DFT results

crystal	system	functional	remark	result
added chlorine atom in amorphous WN	mean over cells, no tunneling	RPBE + harmonic transition-state theory on rescaled r2SCAN geometries and vibrations	not checked against measurements; a most stable site has a host atom moved to another place, and a lower one may have been missed; the glass itself settled at a site, which makes this unsure; leaves out a cell with no converged saddle; for H in metallic glasses such barriers are mostly above the measured ones; a learned potential made the glass; may be off by several orders of magnitude	log10 of the diffusivity in m²/s (25 °C) -77.6; log10 of the diffusivity in m²/s (100 °C) -63.4; log10 of the diffusivity in m²/s (400 °C) -38.1
Si–C cleavage reaction Si(OH)3–CH3 + 2 HF in water (cluster model of low-k OSG)	3 further explicit waters, etchant at 1 mol/L, its parts already together, associative path	LC-ωPBE-D3(BJ)/SMD//B3LYP-D4	this method missed its lab check	Gibbs energy of the reactant complex relative to the separated reactants (25 °C) 24.5 kJ/mol; Gibbs energy of the first transition state relative to the separated reactants (Si-F forms, 25 °C) 72.2 kJ/mol; Gibbs energy of the intermediate relative to the separated reactants (adduct, 25 °C) 65.5 kJ/mol; Gibbs energy of the second transition state relative to the separated reactants (Si-C breaks and 2 H transfers, 25 °C) 169.6 kJ/mol; Gibbs energy of the product complex relative to the separated reactants (25 °C) -80.5 kJ/mol